With r²SCAN, we obtain for Ag$_{Pt}$ in tetragonal PtHg$_{2}$ in P4/mmm (on 1 of 8 sublattice sites) a near-Fermi-level density of states (DOS, window half-width ≈ 0.4 eV) of 0.306 states/eV per atom.